hydroxylated monoclinic ZrO2(-111), with 4.5 bridging OH per nm², after adsorbing 1.5 HCl per nm², 1.33 nm² cell
functional: r2SCAN+rVV10
remark: a rebuilt layer, which a real surface needn't reach; from a provisional projection
avg. ICOHP (O–Zr back bonds, intact), before modification, surface O binding 1 added H: -2.55 eV
post-modification mean ICOHP of surviving back bonds to Zr at surface O bonded to 1 added H: -2.81 eV